formula	space group	case	method	ΔE_f [eV per atom]	experiment
spinel HgIn2S4	-	-	r²SCAN+rVV10	-0.65	-
NiAs-type TiSe	P6_3/mmc, hexagonal	-	r²SCAN+D4	-1.27	TiSe (phase not stated): formation enthalpy -222 kJ/mol (298.15 K, provisional value, uncertainty 42 kJ/mol, phase homogeneity range uncertain, calorimetry)
K4BaCu2O4	P41212	no spin	r²SCAN+U	-1.44	-
Os11IrSi12	P3, trigonal	-	DFT-r2SCAN	-0.37	-
MnVSiO4	Imma, orthorhombic	-	r²SCAN+U	-2.54	-
Ag3GaAl5	P3m1, trigonal	-	DFT-r2SCAN	0.00	-
CoBe2Ge	Fm-3m, cubic	-	DFT-r2SCAN	0.23	-
RaSn2	P-3m1, trigonal	-	DFT-r2SCAN	-0.61	-
CdIn	Cmcm, orthorhombic	-	DFT-r2SCAN	0.00	-
V2Mn5Co2Ga3	I4mm, tetragonal	-	DFT-r2SCAN	-0.29	-
Sm2RhAg	Fm-3m	-	DFT-r2SCAN	-0.53	-
InMo3Te3	P6_3/m, hexagonal	-	DFT-r2SCAN	-0.30	-
Ba3Ga3N5	C2/c, monoclinic	-	DFT-HSE06	-0.55	-
InC3Te	P-6, hexagonal	-	rev-vdW-DF2	-0.10	-
ordered K0.5Li0.5O	P4/nmm, tetragonal	-	DFT-r2SCAN	-1.29	-
ordered CdIn3SnAs0.5P4.5	C2, monoclinic	-	r²SCAN+rVV10	-0.27	-
KUS2	R-3m, rhombohedral	-	DFT-r2SCAN	-1.81	-
La4PtGa12	Im-3m	-	DFT-r2SCAN	-0.66	-
HgGaAlSiAs4	Pc, monoclinic	-	r²SCAN+rVV10	-0.27	-
SiO2	C2/m, monoclinic	-	DFT-r2SCAN	-2.71	SiO2 (phase not stated): formation enthalpy -911 kJ/mol (298 K, crystalline)
VBO4	P21	-	DFT-r2SCAN	-2.49	-
AgRhS2	P3m1, trigonal	-	r²SCAN+rVV10	-0.40	-
MgMnO3	Pnma, orthorhombic	-	r²SCAN+U	-2.32	-
Li2AuTaTe4	Pma2, orthorhombic	-	DFT-r2SCAN	-0.62	-
AuAlSnTe4	P2/m, monoclinic	-	HSE06+D3	-0.20	-
Cs3PtGa2Sb3	P-62m, hexagonal	-	HSE06+D3	-0.41	-
ThPaGeTe	P4/nmm, tetragonal	-	DFT-r2SCAN	-0.71	-
Mn2PtO6	P42/mnm	-	r²SCAN+U	-1.46	-
Ag2GaVO2(AsO4)2	Pna2_1, orthorhombic	-	r²SCAN+rVV10	-1.54	-
zircon GdVO4	-	-	DFT-r2SCAN	-3.25	-
Sc2CoIr	Fm-3m, cubic	-	DFT-r2SCAN	-0.77	-
Fe11Co5	P4/mmm, tetragonal	-	DFT-r2SCAN	-0.15	-